Simulation summary

formula & space group & case & theory & remark & result \\
\hline
GaP (gallium phosphide) & - & point defect C_P & r²SCAN & - & carbon Bader net charge at a total defect charge of -1 -1.45 e \\
2H-molybdenum diselenide & - & point defect C_i & r2SCAN+rVV10 & this charge state isn't settled & carbon Bader net charge at a total defect charge of -2 -1.07 e \\
in-layer C interstitial defect in free-standing ML 2H-MoTe2 & - & - & HSE06 & such sites, shapes and spins missed their lab check & C Bader charge, charge state -2 -0.94 e \\
AlSb (aluminum antimonide) & - & point defect C_Sb & r2SCAN+rVV10 & - & carbon Bader net charge at a total defect charge of -1 -2.86 e \\
Ge4Se3S & P-1 & C on Se's site, an ordered alloy, on the 2i site with 3 Ge neighbours at a mean 2.57 Å & r2SCAN+rVV10 & - & carbon Bader net charge at a total defect charge of 0 -1.31 e; carbon Bader net charge at a total defect charge of -1 -1.46 e; carbon Bader net charge at a total defect charge of -2 -1.52 e \\
monoclinic ZrO2 & P21/c & C on O's site, on the 4e site with 3 Zr + 1 O neighbours at a mean 2.21 Å & r²SCAN & this charge state isn't settled & carbon Bader net charge at a total defect charge of +6 2.33 e; carbon Bader net charge at a total defect charge of +4 1.07 e; carbon Bader net charge at a total defect charge of +3 0.54 e; carbon Bader net charge at a total defect charge of +1 -0.46 e; carbon Bader net charge at a total defect charge of -1 -1.43 e; carbon Bader net charge at a total defect charge of -2 -1.73 e \\
Pb2ZrTiO6 & R3m & C on O's site, on the 9b site with 1 Zr + 1 Ti + 1 Pb neighbours at a mean 2.19 Å & r²SCAN & - & carbon Bader net charge at a total defect charge of +6 2.29 e; carbon Bader net charge at a total defect charge of -2 -1.66 e \\
clean GaN(10-10) surface & - & neutral C atom on N's site, lateral cell area of 1.32 nm² & r2SCAN+rVV10 & - & Bader charge of the C atom (in the top atomic layer) -1.26 e; Bader charge of the C atom (in the second atomic layer) -1.52 e; Bader charge of the C atom (in the third atomic layer) -1.49 e; Bader charge of the C atom (in the fourth atomic layer) -1.50 e; Bader charge of the C atom (in the sixth atomic layer) -1.50 e \\
tetragonal HfSiO4 (hafnium silicate) & I41/amd & point defect C_Si & r²SCAN & this charge state isn't settled & carbon Bader net charge at a total defect charge of +2 2.36 e; carbon Bader net charge at a total defect charge of +1 2.36 e \\
α-arsenic selenide & - & point defect C_As, 4e Wyckoff site, 3 Se neighbours, mean distance 2.42 Å & r2SCAN+rVV10 & - & carbon Bader net charge at a total defect charge of +1 -0.63 e; carbon Bader net charge at a total defect charge of 0 -0.65 e; carbon Bader net charge at a total defect charge of -1 -0.75 e \\
zinc-blende boron phosphide & F-43m & point defect C_i & r²SCAN & - & carbon Bader net charge at a total defect charge of +1 -2.13 e; carbon Bader net charge at a total defect charge of 0 -2.46 e; carbon Bader net charge at a total defect charge of -1 -2.12 e \\
ZnO (zinc oxide) & - & point defect C_O & r²SCAN & - & carbon Bader net charge at a total defect charge of +4 1.02 e; carbon Bader net charge at a total defect charge of +3 0.55 e; carbon Bader net charge at a total defect charge of +1 -0.81 e; carbon Bader net charge at a total defect charge of 0 -1.05 e; carbon Bader net charge at a total defect charge of -1 -1.27 e \\